formula	space group	functional	modulus of elasticity in shear [GPa]	Young's modulus [GPa]	experimental value
Mn₄FeAl₅Si₅	I4mm, no. 107	DFT-r2SCAN	144	342	-
alpha-Li2IrO3	C2/m	r2SCAN+rVV10	70	180	-
Li₂Cd₃GeTe₃Se₃	P1, no. 1	DFT-r2SCAN	16	41	-
magnesium telluride (MgTe)	R-3m, no. 166	DFT-r2SCAN	27	68	-
LiPdCrO4	Imma	r2SCAN+U	22	59	-
UNi₃	P6₃/mmc, no. 194	DFT-r2SCAN	40	112	-
Cs₂Bi₂V₂WO₁₂	C2/c, no. 15	DFT-r2SCAN	17	45	-
In₃Sn₂Mo₂S₄	R-3m, no. 166	r2SCAN+rVV10	28	73	-
MgNi₂Ge	Fm-3m, no. 225	DFT-PBEsol	46	124	-
GeS2	P42/nmc	r2SCAN+D4	19	47	GeS2 (amorphous): shear modulus 8.9 GPa, Young's modulus 20 GPa
Bi₃SbO₇	P-1, no. 2	DFT-r2SCAN	45	115	-
NaBiP₂Se₆	P2₁, no. 4	DFT-r2SCAN	12	31	-
ZnTiO3	R-3c	r2SCAN+rVV10	103	268	-
Mg₃B₅C	P-6m2, no. 187	DFT-PBEsol	125	298	-
YTa2N4	Cmcm	DFT-r2SCAN	165	410	-
aluminum tantalate (AlTaO₄)	I4₁md, no. 109	DFT-r2SCAN	129	328	-
CaLu₂Mg₂Ti₃O₁₂	I4₁/acd, no. 142	DFT-r2SCAN	71	184	-
ilmenite-type ZnSnO3	R-3	DFT-r2SCAN	48	131	-
lead polonide (PbPo)	P6₃/mmc, no. 194	r2SCAN+rVV10	20	51	-
Ni₂RhIr₂	C2/m, no. 12	DFT-r2SCAN	146	373	-
Bi₄MgS₇	P-3m1, no. 164	r2SCAN+rVV10	22	56	-
Ba₃LaLu₂ScO₉	I4mm, no. 107	DFT-r2SCAN	55	141	-
Be₃GeP₂S₂	P-4m2, no. 115	DFT-r2SCAN	69	166	-
ScZrC₂	R-3m, no. 166	DFT-r2SCAN	121	299	-